* IrMo2O6 (P-3m1, #164): CHGNet 0.3.0 (machine-learned potential) (remark: not the ground state) volume per atom 10.4 A^3/atom
* BaInAlO4 (I4mm): GGA-PBEsol volume per atom 12.9 A^3/atom
* Al2PdPt3Y2 (P3m1, #156), -0.5% strain applied along the [0001] axis: MACE-MPA-0 (machine-learned potential) volume per atom 19.1 A^3/atom
* Pb4RhIr (P4/mmm, #123): SCAN volume per atom 23.6 A^3/atom
* L12 Pd3Fe, -1.6% strain applied along the [110] axis: GGA-PBEsol volume per atom 14.0 A^3/atom
* PbMgKCs (Ama2, #40): PET-MAD-S 1.6 (machine-learned potential) volume per atom 46.3 A^3/atom
* Pt3CuAu2La2 (Cm, #8), -1.2% equibiaxial strain in (001): PET-OMat-S (machine-learned potential) volume per atom 20.6 A^3/atom
* Y2AgCd (P4/mmm), +2.4% biaxial strain in the (001) plane: r²SCAN volume per atom 25.6 A^3/atom